Crystal & Symmetry & Theory & Valence band effective density of states Nv at 300 K [per cm³] & Splitting between the top valence band and the next same-spin band [eV] & Splitting between the highest spin-up and highest spin-down valence states [eV] \\
\hline
rhombohedral Y3Mg2TiS8 & R-3m, no. 166 & r²SCAN & 5e+20 & 1.42 & 1.31 \\
monoclinic Ce3ONSe2 & C2/m, no. 12 & r²SCAN & 1.5e+21 & 0.00 & 2.05 \\
monoclinic C10H14MnO12 & C2/c, no. 15 & r2SCAN+U+rVV10 & 6.4e+20 & 0.00 & 0.52 \\
CsScVI6 & P312 & r2SCAN+U+rVV10 & 7.1e+20 & 0.00 & 0.69 \\
trigonal TlMgNpBr6 & P-31c, no. 163 & r2SCAN+rVV10 & 1.4e+21 & 0.00 & 1.17 \\
Cs3Y3PuS8 & R-3m & r2SCAN+rVV10 & 7.2e+19 & 0.00 & 0.45 \\
Sr6YMn(BO3)6 & P-1 & r2SCAN+U & 4e+20 & 0.75 & 0.78 \\
monoclinic C8H12Cl2CuN6 & P21/c, no. 14 & r2SCAN+rVV10 & 7.3e+20 & 0.00 & 0.38 \\
RbCoSbCl6 & P312 & r2SCAN+U+rVV10 & 8.2e+20 & 0.91 & 0.10 \\
monoclinic Na2Np2VS6 & C2/m, no. 12 & r²SCAN & 2e+20 & 0.09 & 1.64 \\
cubic Ba2FeTiO6 & Fm-3m, no. 225 & r2SCAN+U & 1.7e+20 & 0.00 & 0.11 \\
triclinic CaVO3 & P-1, no. 2 & r2SCAN+U & 3.3e+20 & 0.03 & 1.75 \\